Simulation summary

Formula	Space group	Functional	Result
Ba1 Ga1 Ge2 Zn1	I4̄m2	r2SCAN	⟨ε2^inter⟩ (800–2500 nm) 27
Ir3 Mn1	I4/mmm	r2SCAN	(ρλ)_max (worst transport axis) 14.8 ×10⁻¹⁶ Ω m²
Ge2 Rh1 Zr2	P4/mbm	r2SCAN	Zr 4d electron count per atom (filled states) 3.1; band center ε_4d − EF of occupied Zr states -2.44 eV; Rh 4d electron count per atom (filled states) 8.3; band center ε_4d − EF of occupied Rh states -2.93 eV; Ge 4s electron count per atom (filled states) 1.3; band center ε_4s − EF of occupied Ge states -9.68 eV
Ag1 Au1 Ba1 Zn1	R3m	r2SCAN	formation enthalpy -0.43 eV/atom
SnHPO4	P21/c	HSE06	theoretical band gap 4.45 eV
Au1 Cu4 Zn1	P2₁/m	r2SCAN	absorption cross section per unit volume of a small sphere in water from 400 to 700 nm 23 μm²/μm³; absorption cross section per unit volume of a small sphere in water from 700 to 1350 nm 2.0 μm²/μm³
Co1 Nb1 O6 Rh1	P4₂nm	r2SCAN+U	principal EFG component Vzz at the Nb site -0.41 ×10²¹ V/m²; EFG asymmetry (Nb) 0.54; size of the Nb NMR quadrupolar coupling CQ 3.21 MHz; highest nuclear quadrupole resonance frequency of niobium 0.522 MHz
Er2 Na3 O6 Tb1	C2/m	r2SCAN	Tb 5d electron count per atom (filled states) 1.3; occupied Tb 5d band centre relative to the VBM -1.79 eV; Er 5d electron count per atom (filled states) 1.3; occupied Er 5d band centre relative to the VBM -1.77 eV; O 2p electron count per atom (filled states) 5.0; occupied O 2p band centre relative to the VBM -1.16 eV